Computed values

| formula | symmetry | method | mean bond length at the Pd site for 6-fold coordination [Å] | mean bond length at the Pt site for 6-fold coordination [Å] |
|---|---|---|---|---|
| PdPtPTe3 | C2/m | r2SCAN meta-GGA | 2.612 | 2.650 |